Calculated properties

interstitial O in amorphous In-Ga-Zn oxide (In:Ga:Zn = 3:1:2) (at a site where it rests at charge 0 as a peroxide ion, with O bonded to Ga at 1.86 Å, In at 2.27 Å, and O bonded to Zn at 2.02 Å, In at 2.32 Å) was studied in r2SCAN (remark: a learned potential made the glass; not checked against measurements, and a related check on crystals missed; a single hole may be bound too weakly; one site in one model), where its effective electron correlation energy (U) equals -0.45 eV.

Within HISS, vacant O site near the boundary between non-crystalline La2O3 and non-crystalline HfO2 (within a-HfO2, 5.2 Å beyond interface 2, first shell of 3 Hf) (remark: one site in one model; not converged with the cell's size; the same calculation in HSE06 missed its lab check) is found to have a Hubbard U of the defect level, U_eff, with q = -1 as the middle charge state of 0.24 eV.

Within HISS, a vacancy on the Ga site near the interface of HfO2 and GaAs (110) (5.0 Å from interface 2 on the GaAs side, lower GaAs (110) abutting HfO2, 4×As coordination) (remark: one site in one model; the defect moves or rebonds away from this site; a broken-symmetry spin state; the same calculation in HSE06 missed its lab check) is found to have a Hubbard U of the defect level, U_eff, with q = 0 as the middle charge state of -0.93 eV and a Hubbard U of the defect level, U_eff, with q = -1 as the middle charge state of 0.42 eV.

N_O near the a-Al2O3/a-InGaZnO4 interface (interface 2, depth 6.6 Å into a-InGaZnO4, CN(Ga) = 2, CN(In) = 1, CN(Zn) = 1) was studied in HISS (remark: one site in one model; includes a wider rearrangement of the stack; not converged with the cell's size; an unsure charge correction; the same calculation in HSE06 missed its lab check), where its Hubbard U of the defect level, U_eff, with q = +4 as the middle charge state equals 0.35 eV.

Within HISS, nitrogen vacancy near the Si3N4/GaN(1-100) interface (within a-Si3N4, 1.3 Å beyond interface 2, first shell of 3 Si) (remark: one site in one model; not converged with the cell's size; the same calculation in HSE06 missed its lab check) is found to have a Hubbard U of the defect level, U_eff, with q = 0 as the middle charge state of -0.62 eV.

a missing Si atom close to the Si3N4/Si(001) heterointerface (1.2 Å into the Si from interface 1, at a site bonded to 2 N + 2 Si) was studied in HISS (remark: one site in one model; the defect moves or rebonds away from this site; includes a wider rearrangement of the stack; its rebonding leaves an atom further out short of a bond; the same calculation in HSE06 missed its lab check), where its Hubbard U of the defect level, U_eff, with q = -1 as the middle charge state equals 0.74 eV.

aluminum in place of silicon close to where SiO2 meets the polar surfaces of the 4H polytype of SiC (1.3 Å into the amorphous SiO2 from interface 2, the C face, (000-1), of 4H-SiC against SiO2, at a site bonded to 1 C + 3 O) was studied in TASK (remark: one site in one model; the same calculation in HSE06 missed its lab check), where its Hubbard U of the defect level, U_eff, with q = 0 as the middle charge state equals 0.69 eV.

Within r2SCAN, interstitial O near the interface of amorphous HfO2 on amorphous InGaZn4O7 (1.0 Å into the amorphous InGaZn4O7 from interface 2, bonded to 2 O at charge +2, bonded to 2 Hf + 1 Zn at charge -2) (remark: one site in one model; the defect moves or rebonds away from this site; the same calculation in HSE06 missed its lab check) is found to have a Hubbard U of the defect level, U_eff, with q = +1 as the middle charge state of -0.59 eV.